Q: What does HSE06+D3(BJ) give for the hafnium platinum sulfide Hf<sub>2</sub>PtS<sub>6</sub> [R-3, rhombohedral] (at a pressure of 2 GPa) (remark: doubtful)?
A: The refractive index at 589 nm is 3.824 and the extinction coefficient at 589 nm is 0.013.

Q: What does SCAN+rVV10 give for the sodium beryllium phosphide NaBe<sub>4</sub>P<sub>3</sub> [R-3m, rhombohedral] (at the lattice parameters of NaBe<sub>4</sub>As<sub>3</sub>)?
A: The calculated band gap is 1.07 eV.

Q: What does r²SCAN give for the hafnium titanium oxide Hf<sub>2</sub>TiO<sub>5</sub> [Cmc2<sub>1</sub>, orthorhombic] (at a pressure of 2 GPa)?
A: The largest spin moment on one atom is 1.311 μB.

Q: What does HSE give for K3RbCl8F4 [I4/mmm]?
A: The electron effective mass is 0.62 electron masses.

Q: What does PET-MAD-S 1.6 (machine-learned potential) give for Ta4Pt5Pd [P4/mmm]?
A: The elastic constant C44 is 111.6 GPa, the Poisson's ratio (Hill average) is 0.304, the longitudinal speed of sound in a polycrystal is 4.331 km/s, the transverse speed of sound in a polycrystal is 2.297 km/s and the elastic Debye temperature is 303.6 K.

Q: What does DFT-LDA give for the cobalt gallium germanide Co<sub>2</sub>GaGe [Fm-3m, cubic] (+1.5% [111] uniaxial strain)?
A: The magnetic moment is 0.22 μB per atom.

Q: What does r2SCAN+D4 give for AgBC<sub>4</sub>As<sub>4</sub> [P-43m, cubic]?
A: The onset of strong absorption (10 per μm) is 2.945 eV, the reflectance at 589 nm is 17.83 %, the refractive index at 589 nm is 2.462, the extinction coefficient at 589 nm is 0.000, the refractive index at 193 nm is 1.466 and the extinction coefficient at 193 nm is 0.473.

Task: estimate the r²SCAN result for Mg<sub>3</sub>Al<sub>2</sub>SiO<sub>8</sub> [Cm, monoclinic] ((010)-plane biaxial strain: +0.5%).
Answer: lattice constant a 16.71 Å, lattice constant b 3.003 Å, lattice constant c 5.573 Å, density 3.376 g/cm³, mean distance to the nearest neighbour 1.842 Å and shortest distance from Mg to its first shell of neighbours 1.884 Å